| Formula | System | Theory | Remark | Result |
|---|---|---|---|---|
| substitutional Cl on Mo sites at the (114)[1-10] symmetric tilt grain boundary of C11b-MoSi2 | A = 0.81 nm² per solute | PBEsol | not checked against measurements; the fracture surfaces are metastable | change in ideal work of separation per segregant atom, Rice-Wang thermodynamic model, segregant at its most favourable site on either fracture surface (negative if embrittling) -5.79 eV |
| Sn at the Σ9 (221)[1-10] symmetric tilt grain boundary in fcc Au | one solute atom per 0.77 nm² | r2SCAN | only its sign was checked against measurements | change in ideal work of separation per segregant atom, Rice-Wang thermodynamic model, segregant at its most favourable site on either fracture surface (negative if embrittling) -0.66 eV; Δ(2γ_int), solute at its most stable site on either fracture surface -0.14 J m-2 |
| F at the Σ11 (113)[1-10] symmetric tilt grain boundary of fcc Ir | A = 0.86 nm² per solute | PBEsol | only its sign in r2SCAN was checked against measurements | change in ideal work of separation per segregant atom, Rice-Wang thermodynamic model, segregant at its most favourable site on either fracture surface (negative if embrittling) -4.01 eV |
| Mo at the fcc Cu Σ9 (221)[1-10] symmetric tilt GB | A = 0.77 nm² per solute | RPBE | only its sign in r2SCAN was checked against measurements | change in ideal work of separation per segregant atom, Rice-Wang thermodynamic model, segregant at its most favourable site on either fracture surface (negative if embrittling) -0.07 eV |
| P at the Σ5 (001) twist grain boundary in fcc Rh | A = 0.72 nm² per solute | PBEsol | only its sign in r2SCAN was checked against measurements | change in ideal work of separation per segregant atom, Rice-Wang thermodynamic model, segregant at its most favourable site on either fracture surface (negative if embrittling) -1.36 eV |
| Si at a Ni site of the [1-10] Σ9 (221) symmetric tilt grain boundary in NiAl with the CsCl structure | A = 0.74 nm² per solute | RPBE | not checked against measurements; the cut leaves faces that lie above the crystal's plain ones | Δ(2γ_int) per solute atom in the Rice-Wang model, solute in the as-cleaved position (negative = embrittling) -0.91 eV |
| Ir(111)/double-layer graphene coincidence interface containing F | one solute atom per 0.83 nm², matched at 13:16 surface cells, rotated by 13.9°, graphene strained by -0.5% and -0.5% | r2SCAN+rVV10 | the same calculation in r2SCAN missed its lab check; an idealized interface, with no sites tried inside the graphene | effect of solute on work of separation, per solute atom, Rice-Wang (positive = cohesion-enhancing, negative = embrittling), Ir-side fracture surface carrying the solute -0.79 eV; change in work of separation per area for cleavage that leaves the solute on iridium -0.15 J m-2 |
| Mg at the (10-11)[1-210] symmetric tilt grain boundary of hcp Ru | A = 0.66 nm² per solute | RPBE | only its sign in r2SCAN was checked against measurements | Δ(2γ_int) per solute atom in the Rice-Wang model, solute in the as-cleaved position (negative = embrittling) -1.09 eV |
| Ti at the fcc Al Σ5 (310)[001] symmetric tilt GB | A = 1.01 nm² per solute | PBEsol | only its sign in r2SCAN was checked against measurements; may depend on the cell's size | change in ideal work of separation per segregant atom, Rice-Wang thermodynamic model, segregant at its most favourable site on either fracture surface (negative if embrittling) -0.04 eV |
| interstitial C at the coincidence interface of C54 TiSi2(001) with Si-terminated 3C-SiC(111) | interfacial area of 0.59 nm² per solute, 3:7 surface-cell matching, rotated 10.7°, strains of 1.6% and 1% applied to SiC, a the shortest and c the longest lattice axis | RPBE | the same calculation in r2SCAN missed its lab check; an idealized interface, with no sites tried inside the SiC | Δ(2γ_int) per solute atom in the Rice-Wang model, solute on the TiSi2 fracture surface (negative = embrittling) -0.17 eV |
| tetragonal WSi2(110)/TiN(111) CSL heterointerface (Ti-terminated TiN) with interstitial F | area per solute 0.71 nm², supercell with 4:9 surface cells, rotation angle 0.2°, in-plane strains in TiN of 1.2% and 0.4% | RPBE | the same calculation in r2SCAN missed its lab check; an idealized interface, with no sites tried inside the TiN; the conductor would break within itself first | Δ(2γ_int) per solute atom in the Rice-Wang model, solute on the WSi2 fracture surface (negative = embrittling) -2.87 eV |
| Sn at the bcc Mo Σ5 (310)[001] symmetric tilt GB | A = 0.78 nm² per solute | PBEsol | only its sign in r2SCAN was checked against measurements | change in ideal work of separation per segregant atom, Rice-Wang thermodynamic model, segregant at its most favourable site on either fracture surface (negative if embrittling) -2.18 eV |
| interstitial C at the coincidence interface of RuAl(110) with N-terminated TiN(111) | one solute atom per 1.64 nm², matched at 13:21 surface cells, rotated by 11.3°, TiN strained by 1.7% and -1.2% | PBEsol | the same calculation in r2SCAN missed its lab check; an idealized interface, with no sites tried inside the TiN | Δ(2γ_int) per solute atom in the Rice-Wang model, solute on the TiN fracture surface (negative = embrittling) -1.09 eV |
| Al segregated to the coincidence interface between Ru(0001) and Ta-terminated TaN(0001) in the WC structure | area per solute 1.01 nm², supercell with 16:13 surface cells, rotation angle 13.9°, in-plane strains in TaN of 2.2% and 2.2% | RPBE | the same calculation in r2SCAN missed its lab check; an idealized interface, with no sites tried inside the TaN; the conductor would break within itself first | Δ(2γ_int) per solute atom in the Rice-Wang model, solute on the TaN fracture surface (negative = embrittling) 0.42 eV |
| N at the Rh/TiN coincidence interface (Rh(111) ∥ TiN(111), N-terminated) | area per solute 1.00 nm², supercell with 16:13 surface cells, rotation angle 13.9°, in-plane strains in TiN of -0.4% and -0.4% | r2SCAN | this method missed its lab check; an idealized interface, with no sites tried inside the TiN; the host has moments that may be an artifact | Δ(2γ_int) per solute atom in the Rice-Wang model, solute on the TiN fracture surface (negative = embrittling) -0.55 eV; change in ideal work of separation per unit area on solute segregation, solute remaining on the TiN surface -0.09 J m-2 |
| H at the Mo(110)/TiN(111) coincidence interface with Ti-terminated TiN | area per solute 0.98 nm², supercell with 14:13 surface cells, rotation angle 0.8°, in-plane strains in TiN of 0.2% and -2.7% | r2SCAN | this method missed its lab check; an idealized interface, with no sites tried inside the TiN | Δ(2γ_int) per solute atom in the Rice-Wang model, solute on the TiN fracture surface (negative = embrittling) -0.89 eV; change in ideal work of separation per unit area on solute segregation, solute remaining on the TiN surface -0.15 J m-2 |
| C substituting for Si at the coincidence interface of tetragonal MoSi2(110) with Ti-terminated TiN(111) | area per solute 0.71 nm², supercell with 4:9 surface cells, rotation angle 0.1°, in-plane strains in TiN of 0.9% and 0.6% | RPBE | the same calculation in r2SCAN missed its lab check; an idealized interface, with no sites tried inside the TiN; the conductor would break within itself first | Δ(2γ_int) per solute atom in the Rice-Wang model, solute on the MoSi2 fracture surface (negative = embrittling) 0.24 eV |
| B substitution for Si at the (011) TB of C54 TiSi2 | A = 1.13 nm² per solute, unit cell set with c > b > a | r2SCAN | not checked against measurements; the fracture surfaces are metastable | change in ideal work of separation per segregant atom, Rice-Wang thermodynamic model, segregant at its most favourable site on either fracture surface (negative if embrittling) -1.21 eV; Δ(2γ_int), solute at its most stable site on either fracture surface -0.17 J m-2; surface binding energy of the solute with respect to a substitutional site in bulk TiSi2, most stable site on either fracture surface, negative for binding -1.79 eV |
| interstitial O at the coincidence interface of Al-terminated θ-CuAl2(001) with O-terminated α-quartz SiO2(0001) | one solute atom per 1.08 nm², matched at 3:5 surface cells, rotated by 15°, SiO2 strained by 3.5% and -0.4% | RPBE | the same calculation in r2SCAN missed its lab check; an idealized interface, with no sites tried inside the SiO2; the partner has distorted; the conductor would break within itself first; the fracture surfaces are metastable; the bare oxygen-rich face may have a lower form | Δ(2γ_int) per solute atom in the Rice-Wang model, solute on the CuAl2 fracture surface (negative = embrittling) 0.24 eV |
| P substituting for Al at the (211) twin boundary in θ-CuAl2 | one solute atom per 0.74 nm² | r2SCAN | not checked against measurements; a lower, rearranged form isn't counted | change in ideal work of separation per segregant atom, Rice-Wang thermodynamic model, segregant at its most favourable site on either fracture surface (negative if embrittling) -0.50 eV; Δ(2γ_int), solute at its most stable site on either fracture surface -0.11 J m-2; surface binding energy of the solute with respect to a substitutional site in bulk CuAl2, most stable site on either fracture surface, negative for binding -0.84 eV |
| Ti at the coincidence interface of Ru(0001) with Al-terminated α-Al2O3(0001) | area per solute 0.76 nm², supercell with 3:1 surface cells, rotation angle 30°, in-plane strains in Al2O3 of -1.6% and -1.6% | PBEsol | the same calculation in r2SCAN missed its lab check; an idealized interface, with no sites tried inside the Al2O3; the cell's two interfaces act on each other across the thin layer | effect of solute on work of separation, per solute atom, Rice-Wang (positive = cohesion-enhancing, negative = embrittling), Ru-side fracture surface carrying the solute 0.29 eV |
| B replacing Si at the coincidence-lattice interface between Si-terminated CoSi2(111) and Ta-terminated TaN(0001) in the WC structure | area per solute 0.86 nm², supercell with 7:12 surface cells, rotation angle 10.9°, in-plane strains in TaN of -2.2% and -2.2% | PBEsol | the same calculation in r2SCAN missed its lab check; an idealized interface, with no sites tried inside the TaN; the conductor would break within itself first | Δ(2γ_int) per solute atom in the Rice-Wang model, solute on the CoSi2 fracture surface (negative = embrittling) 1.14 eV |
| Al substituting for Si at the Σ9 (221)[1-10] symmetric tilt grain boundary in fluorite CoSi2 | A = 1.27 nm² per solute | r2SCAN | not checked against measurements | Δ(2γ_int) per solute atom in the Rice-Wang model, solute in the as-cleaved position (negative = embrittling) 0.32 eV; segregation-induced change in ideal work of fracture per unit area, solute staying at its as-cleaved site 0.04 J m-2; surface binding energy of the solute with respect to a substitutional site in bulk CoSi2, solute left in place on cleavage, negative for binding -0.07 eV |
| interstitial O at the Σ3 (112)[1-10] symmetric tilt grain boundary in L12 Al3Sc | A = 1.64 nm² per solute | RPBE | not checked against measurements; the cut leaves faces that lie above the crystal's plain ones | change in ideal work of separation per segregant atom, Rice-Wang thermodynamic model, segregant at its most favourable site on either fracture surface (negative if embrittling) -0.46 eV |
| Sn substitution for Ni at the (110) TB in MnP-type NiSi | A = 0.68 nm² per solute | r2SCAN | not checked against measurements; the fracture surfaces are metastable | change in ideal work of separation per segregant atom, Rice-Wang thermodynamic model, segregant at its most favourable site on either fracture surface (negative if embrittling) -3.86 eV; Δ(2γ_int), solute at its most stable site on either fracture surface -0.91 J m-2; surface binding energy of the solute with respect to a substitutional site in bulk NiSi, most stable site on either fracture surface, negative for binding -4.65 eV |
| O at the Ru(0001)/TiN(111) coincidence interface with Ti-terminated TiN | area per solute 1.01 nm², supercell with 16:13 surface cells, rotation angle 13.9°, in-plane strains in TiN of 0.3% and 0.3% | PBEsol | the same calculation in r2SCAN missed its lab check; an idealized interface, with no sites tried inside the TiN; the conductor would break within itself first | effect of solute on work of separation, per solute atom, Rice-Wang (positive = cohesion-enhancing, negative = embrittling), Ru-side fracture surface carrying the solute -0.73 eV |
| Sb substituting for Si at the coincidence interface of tetragonal WSi2(110) with Ta-terminated WC-type TaN(0001) | one solute atom per 0.71 nm², matched at 4:9 surface cells, rotated by 0.2°, TaN strained by 3.1% and 2.3% | RPBE | the same calculation in r2SCAN missed its lab check; an idealized interface, with no sites tried inside the TaN; the conductor would break within itself first | Δ(2γ_int) per solute atom in the Rice-Wang model, solute on the TaN fracture surface (negative = embrittling) -3.27 eV |
| interstitial N solute at the [1-10] Σ11 (113) symmetric tilt grain boundary in C1 NiSi2 | A = 0.72 nm² per solute | PBEsol | not checked against measurements | change in ideal work of separation per segregant atom, Rice-Wang thermodynamic model, segregant at its most favourable site on either fracture surface (negative if embrittling) -0.62 eV |
| interstitial N at the metastable form of the coincidence interface of IrAl(110) with O-terminated α-quartz SiO2(0001) | area per solute 1.27 nm², supercell with 10:6 surface cells, rotation angle 0°, in-plane strains in SiO2 of 1.4% and -0.6% | PBEsol | the same calculation in r2SCAN missed its lab check; an idealized interface, with no sites tried inside the SiO2; the partner has distorted; the clean interface may be only metastable; the conductor would break within itself first; the fracture surfaces are metastable; the bare oxygen-rich face may have a lower form | Δ(2γ_int) per solute atom in the Rice-Wang model, solute on the IrAl fracture surface (negative = embrittling) -0.21 eV |
| interstitial O segregated to the (103)[010] STGB of C11b-structured WSi2 | A = 1.00 nm² per solute | RPBE | not checked against measurements | change in ideal work of separation per segregant atom, Rice-Wang thermodynamic model, segregant at its most favourable site on either fracture surface (negative if embrittling) -3.32 eV |
| interstitial H at the coincidence interface of NiAl(110) with bcc Ta(110) | area per solute 0.70 nm², surface cell ratio 2:3, relative rotation 0°, residual Ta strain 0.1% / 0.1% | PBEsol | the same calculation in r2SCAN missed its lab check; an idealized interface, with no sites tried inside the Ta; the conductor would break within itself first | Δ(2γ_int) per solute atom in the Rice-Wang model, solute on the NiAl fracture surface (negative = embrittling) -0.10 eV |
| interstitial C at the metastable form of the coincidence interface of RuAl(110) with O-terminated α-quartz SiO2(0001) | one solute atom per 1.26 nm², matched at 10:6 surface cells, rotated by 0°, SiO2 strained by 1.1% and -1% | PBEsol | the same calculation in r2SCAN missed its lab check; an idealized interface, with no sites tried inside the SiO2; the partner has distorted; the clean interface may be only metastable; the interface was relaxed in a higher electronic state; the conductor would break within itself first; the fracture surfaces are metastable; the bare oxygen-rich face may have a lower form | Δ(2γ_int) per solute atom in the Rice-Wang model, solute on the RuAl fracture surface (negative = embrittling) -0.34 eV |